Simulation summary

amorphous Si95Al5 oxynitride with 23% N; r2SCAN (remark: a learned potential made the glass); E_form -2.414 eV per atom
glassy (SiO2)0.587(Ta2O5)0.198(MgO)0.156(TiO2)0.06; r2SCAN (remark: a learned potential made the glass); E_form -2.931 eV per atom